Simulation summary

Task: estimate the GGA-PBEsol result for the band of the O-H stretch of OH bonded to Ga and In (one mode per cell) at the reacting site after the step O-HfCl3* + H2O → O-HfCl2(OH)* + HCl (earlier: HfCl4 binds at O-H and loses Cl as HCl) on a-InGaZnO4 surface at a coverage of 6.9 OH/nm² (in-plane cell area of 1.2 nm²) (remark: such values missed their lab check in r2SCAN+rVV10; one small patch, and a learned potential made the glass; other bonds also changed, which the equation doesn't show; the product may have lower forms).
Answer: harmonic normal-mode frequency 3641 cm⁻¹

Task: estimate the rev-vdW-DF2 result for the band of the antisymmetric deformation of CH3 bonded to Al (2 modes per cell) at the reacting site after the step O-SiMe3* + AlMe2(OiPr) → O-AlMe(OiPr)* + SiMe4 (earlier: SiMe3(NMe2) binds at O-H and loses NMe2 as HNMe2) on (101)-oriented alpha-cristobalite SiO2 with 4.9 Q3 Si-OH surface sites per nm² (in-plane cell area of 1.6 nm²) (remark: such values missed their lab check in r2SCAN+rVV10; the product may have lower forms).
Answer: harmonic vibrational frequency (intensity-weighted average) 1405 cm⁻¹

Task: estimate the r2SCAN+rVV10 result for the band of the Hf-Cl stretch of Cl bonded to Hf (mixed with the motion of the slab's own bonds; the lower in wavenumber of 2 such; 2 modes per cell) at the reacting site before the step HfCl3* → HfCl2* + Cl* (earlier: HfCl4 dissociates at its bond to Cl) on unpassivated Si(100) reconstructed into asymmetric dimers with p(2×2) periodicity (in-plane cell area of 1.2 nm²) (remark: less sure, as it couples to atoms that were held).
Answer: harmonic vibrational frequency (intensity-weighted average) 339 cm⁻¹

Task: estimate the rev-vdW-DF2 result for the band of the torsion of CH3 bonded to N (mixed with the skeletal bend at N bonded to two C and Hf; the 2nd highest in wavenumber of 3 such; one mode per cell) at the reacting site after the step SiMe2(NMe2)2 → SiMe2(NMe2)* + NMe2* on m-HfO2(-111) surface without adsorbates (in-plane cell area of 1.3 nm²) (remark: such values missed their lab check in r2SCAN+rVV10; the product may have lower forms).
Answer: harmonic normal-mode frequency 327 cm⁻¹